Calculated properties

* an O dangling bond (backed by one Hf) near the interface of amorphous HfO2 on monolayer WSe2, 1.3 Å into the amorphous HfO2 from interface 1: HSE06+D3(BJ) (remark: one site in one model) net spin moment (charge state 0) 1 μB, length of the O atom's shortest bond, to Hf (charge state 0) 1.998 Å, intrinsic atomic orbital (IAO) charge of the O atom (charge state 0) -0.46 e, largest Hirshfeld spin of one atom, on O (charge state 0) 0.90 μB
* gas-phase dissociative ionization e⁻ + HfCpMe3 → HfMe3⁺ + Cp + 2 e⁻: B2GP-PLYP-D3(BJ)//ωB97X-D3(BJ) (remark: not checked against measurements) thermochemical threshold energy at 0 K 11.07 eV
* low-density a-InGaZnO$_4$ (ρ = 5.53 g/cm³), Ga atom (bonded to 4 O; 3.14 Å from the defect) at interstitial H (charge -1; as H on metal; nearest metals Ga at 1.6 Å, Zn at 1.7 Å, Ga at 3.1 Å, Ga at 3.1 Å and Ga at 3.1 Å): LAK on r²SCAN geometries (remark: such values missed their lab check; a learned potential made the glass; usually not the lowest form at this charge; the sign means little, as η is near 1) quadrupole coupling C_Q of ⁷¹Ga -15.7 MHz
* SiOCH, modeled as methylated amorphous SiO$_2$ with 2.8 Si-CH$_3$ and 1.4 OH per nm², hexamethyldisilazane adsorbed, surface cell area 1.45 nm²: transition-state theory on HSE06-D3(BJ)//r²SCAN+rVV10 (remark: not checked against measurements; one patch of a glass that a learned potential made; the slab may have a lower form) Arrhenius activation energy of molecular desorption (250 °C) 1.04 eV, log10 of the rate constant of molecular desorption in s⁻¹ (150 °C) 6.4, log10 of the rate constant of molecular desorption in s⁻¹ (250 °C) 8.8, log10 of the rate constant of molecular desorption in s⁻¹ (350 °C) 10.4, log10 of the rate constant of molecular desorption in s⁻¹ (450 °C) 11.5
* gas-phase reaction CH2CCH2 → CH2CCH + H: ωB97M-V//PBE0-D3(BJ) reaction enthalpy at 298 K 383.7 kJ/mol
* MnP-type RhSi(010) with one adsorbed H atom per cell, 142 Å² surface cell: LAK + Boltzmann transport (remark: the same calculation in r2SCAN missed its lab check on pure metals) diffuseness 1 - p of electron scattering (share of drift momentum lost, 0 if specular) 0.733, added resistivity times thickness per surface of a thick film (averaged over current directions) 148.57 μΩ cm nm, added resistivity times thickness per surface of a thick film (current along [100]) 243.36 μΩ cm nm, added resistivity times thickness per surface of a thick film (current along [001]) 53.61 μΩ cm nm, diffuse-scattering cross-section per defect 4.9 Å², rise in resistivity times thickness over the clean surface's, scaled to one defect per nm² 10.01 μΩ cm nm
* ferroelectric orthorhombic (Pca2_1) ZrO$_2$ with 1.56% uncompensated oxygen vacancies (per O site), Zr$_{32}$O$_{63}$ cell at zero stress, coherent polarization reversal via the tetragonal structure: DFT (PBEsol) (remark: the same calculation in r2SCAN+rVV10 missed its lab check; real films switch at far lower fields) intrinsic coercive field from the path's steepest slope (forward) 10.7 MV/cm, intrinsic coercive field from the path's steepest slope (backward) 11.0 MV/cm
* subsurface O migration toward the Si-terminated (112) surface of tetragonal-phase MoSi$_2$, O areal density 1.2 nm⁻², from the energetically preferred site 2.15–4.3 Å below the surface to that in the top 2.15 Å: RPBE + harmonic transition-state theory on rescaled rev-vdW-DF2 geometries and vibrations (remark: not checked against measurements) log10 of the rate constant in s⁻¹ (200 °C) 10.6, log10 of the rate constant in s⁻¹ (300 °C) 11.1, log10 of the rate constant in s⁻¹ (400 °C) 11.4
* a-InGaZnO (In:Ga:Zn = 1:2:1), O atom (bonded to 1 In, 1 Ga and 2 Zn; 3.95 Å from the defect) at an O vacancy holding one H (charge -1; as H on metal; the missing O was bonded to 1 In, 1 Ga and 1 Zn; nearest metals Ga at 1.7 Å, In at 2.1 Å, Zn at 2.5 Å, Ga at 2.9 Å and Ga at 3.1 Å): DFT (r2SCAN) (remark: such values missed their lab check; a learned potential made the glass; it may ionize in a larger cell; metals trap two of the electrons, and in HSE06 such forms are almost never as stable as charge +1) quadrupole coupling C_Q of ¹⁷O -1.94 MHz, field-gradient asymmetry η 0.58
* (Al,Si):Hf$_{0.5}$Zr$_{0.5}$O$_2$, tetragonal P42/nmc, 12.5% Al plus 6.25% Si cation-site substitution with compensating vacancies on 3.12% of O sites, 0 GPa, Hf$_{13}$Zr$_{13}$Al$_4$Si$_2$O$_{62}$ quasirandom supercell, single configuration: DFT (PBEsol) (remark: not checked against measurements; the tetragonal cell is distorted, and is tetragonal only on average) shortest edge of the pseudocubic cell 4.998 Å, middle edge of the pseudocubic cell 5.040 Å, longest edge of the pseudocubic cell 5.186 Å
* H⁻ + Si(OH)$_3$⁺ ion-pair channel of gas-phase SiH(OH)$_3$ under electron impact: CCSD(T)//ωB97X-D3(BJ) (remark: not checked against measurements) thermochemical threshold energy at 0 K 10.13 eV
* bond scission in a free SiCl$_2$(OH)$_2$ molecule to form SiCl$_2$(OH) and OH: B2GP-PLYP-D3(BJ)//ωB97X-D3(BJ) (remark: not checked against measurements) bond dissociation energy at 0 K 5.60 eV
* Te_W defect in a free-standing 2H-WTe$_2$ monolayer: dielectric-dependent range-separated hybrid r²SCAN (remark: such values missed their lab check) transition level above valence band (+1/0) 0.34 eV, transition level below conduction band (+1/0) 1.56 eV, transition level relative to the vacuum level (+1/0) -4.86 eV, transition level above valence band (0/-1) 1.12 eV, transition level below conduction band (0/-1) 0.78 eV, transition level relative to the vacuum level (0/-1) -4.08 eV
* gas-phase ion-pair formation e⁻ + MoCp(CO)2 → MoCp(CO)⁻ + CO⁺ + e⁻: r²SCAN-D4//ωB97X-D3(BJ) (remark: not checked against measurements; a ground state's spin is unsure) thermochemical threshold energy at 0 K 15.30 eV
* pair of neutral Ni and Pb atoms in vacuum, lowest electronic state found, head-on collision, vs. center-of-mass energy: scalar-relativistic Hartree-Fock (remark: not checked against measurements; lacks spin-orbit coupling, which matters here) distance of closest approach (at 3 eV) 2.016 Å, distance of closest approach (at 10 eV) 1.715 Å, distance of closest approach (at 30 eV) 1.442 Å, distance of closest approach (at 100 eV) 1.156 Å, distance of closest approach (at 300 eV) 0.906 Å
* TS3 for In–P cleavage by H$_2$SO$_4$ in the InP cluster model In(OH)$_2$(H$_2$O)-PH$_2$ in aqueous solution, 3 further explicit waters, etchant at 1 mol/L, its parts already together, a path on which the metal first binds the new group; at this point: In-P breaks: B3LYP-D4/C-PCM In-P distance (bond to the leaving group) 3.689 Å, magnitude of the imaginary frequency 53 cm-1
* bare Ru(0001), C atom (in C4H9S; bonded to 2 H and 2 C; one of 2 alike) of reacted BuSH (split into C4H9S (on Ru) and H (on Ru)), coverage 0.99 per nm²: r²SCAN on r²SCAN+rVV10 geometries (remark: other products may be lower) Bader charge of C (ground state) 0.03 e, Bader charge of C (with the core hole, counting its charge) -1.08 e, adsorbate's gain of Bader electrons with the core hole (which overstates the charge transfer) 0.44, range of the initial-state C 1s shifts over the like atoms (highest less lowest) 0.17 eV
* first transition state in the aqueous cleavage of the Si-O bond of Si(OH)3-OAl(OH)3⁻ (a cluster model of a silicate of Al) by HF, 3 further explicit waters, etchant at 1 mol/L, associative path; at this point: Si-F forms: B3LYP-D4/C-PCM Si-O distance (bond to the leaving group) 1.610 Å, magnitude of the imaginary frequency 178 cm-1, Si-F distance (forming bond) 2.170 Å, angle between the forming bond and the bond to the leaving group 87 degrees
* gaseous Ir(MeCp), name: (methylcyclopentadienyl)iridium: PBE0-D3(BJ)//ωB97X-D3(BJ) (remark: not checked against measurements) vertical ionization energy 6.39 eV, adiabatic ionization energy 6.22 eV, vertical electron affinity 0.96 eV, adiabatic electron affinity 1.08 eV, anion vertical detachment energy 1.16 eV
* a shorted capacitor of polar (Pca21) Hf0.5Zr0.5O2 (001) between W-ended WN(0001) electrodes, 8 cation planes thick, ordered alloy, NiAs-type WN strained to fit the film, abrupt single-domain model, polarization counted from cubic fluorite: PBEsol with a finer k-mesh on r²SCAN+rVV10 geometries (remark: the same calculation in HSE06 missed its lab check; the electrode is strained by up to 7.2%) electron barrier (interface that the polarization points away from) 1.84 eV, electron barrier (interface that the polarization points toward) 1.78 eV, hole barrier (interface that the polarization points away from) 2.21 eV, hole barrier (interface that the polarization points toward) 2.27 eV
* amorphous Ga-Zn oxide (Ga:Zn = 5:1), O atom (bonded to 3 Ga at 1.84 to 1.94 Å) (the 2nd highest in coupling of 3 such), defect-free, quenched sample 1: DFT (r2SCAN) (remark: such values missed their lab check; a learned potential made the glass) quadrupole coupling C_Q of ¹⁷O 6.11 MHz, field-gradient asymmetry η 0.81
* polar o-ZrO$_2$ with 6.25% of the cations replaced by Y and 1.56% of the O sites left vacant as compensation, lattice-matched to the polar phase's (001) plane under -1% biaxial strain, own minimum-energy orientation, cation disorder from a single Zr$_{30}$Y$_2$O$_{63}$ SQS: DFT (r2SCAN) (remark: not checked against measurements) energy relative to the polar Pca21 film 0.0 meV per formula unit
* the gas-phase dissociation 4-MeC6H4NH2 → C6H6N (SMILES Nc1cc[c]cc1) + CH3, parent molecule: 4-methylaniline: B2GP-PLYP-D3(BJ)//ωB97X-D3(BJ) (remark: not checked against measurements) bond dissociation energy at 0 K 4.41 eV
* 3C-carborundum (F$\bar{4}$3m), substitutional Ta on the Si site, defects of charge +1, ignoring scattering from mobile carriers: PBEsol (partly with r²SCAN force constants) + T-matrix and Boltzmann transport (remark: the same calculation in r2SCAN missed its lab check on dopants that give free carriers; the defect's scattering is probably a little low; rough, as it's largely extrapolated to long waves; from a small supercell, whose images affect the defect strongly) lattice thermal conductivity at 300 K (1e21 defects/cm³) 42.6 W/(m K)